Calculated properties

[PBEsol] Cd5 S2 Se1 Te2 (space group No. 8), neutral selenium antisite on the sulfur site (Se_S) (site 1 of 2), 30-atom cell, μi = μi(pure element): defect formation energy = 0.11 eV
[MACE-MPA-0 (machine-learned potential)] Rh1 Ru1 V1 Zn1 (space group No. 216) (remark: without LO-TO splitting): highest optical phonon frequency at Γ = 226 cm^-1
[r2SCAN+D3(BJ)] Ba1 Bi1 O6 Rh1 (space group No. 149), neutral interstitial barium (Ba_i), cell size N_atoms = 27: net spin magnetization integrated over the cell = 4 μB, highest spin magnetic moment among all atomic sites = 0.709 μB
[r2SCAN] Cd1 Hg2 Se1 Te2 (space group No. 119), neutral mercury antisite on the tellurium site (Hg_Te), 30-atom cell, μi = μi(pure element): defect formation energy = 1.68 eV
[r2SCAN] ordered Ge0.5Si3.5C (space group No. 160): lattice parameter along the a axis = 3.573 Å, c lattice constant = 44.48 Å
[MACE-MPA-0 (machine-learned potential)] Ir2 Mn2 Ni5 (space group No. 12): Debye characteristic temperature from elastic data = 410.9 K
[LDA] Co1 Hf1 Si1 (space group No. 129), neutral interstitial silicon (Si_i), 24-atom cell, μi = μi(pure element) (remark: doubtful: it includes the strain energy of another functional's geometry): defect formation energy = 2.31 eV
[r2SCAN] CsKMgPb (space group P21/m), Li substituting for Mg, 1 in 8: net spin magnetization integrated over the cell = 1 μB
[PBEsol] KLi2LuSb2 (space group P-3m1), (11-20) surface, 11.5 Å film: conduction band minimum below the vacuum level = 2.93 eV
[HSE06] TiV5, (110) film, about 14 Å thick ({211} on the underlying cubic axes): calculated band gap Eg = 0.00 eV
[PBEsol] Re1 Se1 Te1, neutral selenium vacancy (V_Se) (site 1 of 2) in a sheet, cell size N_atoms = 36: IP = 4.63 eV
[r2SCAN] C1 Sc4 Se3 (space group No. 65), molybdenum-on-scandium substitution (Mo_Sc) (12-fold site), site fraction 1/16: lattice parameter along the a axis = 7.575 Å, lattice parameter b = 10.62 Å, c lattice constant = 3.636 Å, mean separation between the doped site and its nearest neighbour (NN) = 2.183 Å, volume change per atom = -0.942 %